| Compound | Space group | Case | Method | Remark | ω_max(Γ) [cm-1] |
|---|---|---|---|---|---|
| wolframite-type ScNbO₄ | - | biaxially strained by +3% in the (001) plane | r2SCAN | without LO-TO splitting | 791 |
| TiPtS2Te2 | P3m1 | on the lattice of SnPtS2Te2 | r2SCAN+rVV10 | doubtful: it relaxed to a cell whose proportions differ from the given one's by over 8%; without LO-TO splitting | 279 |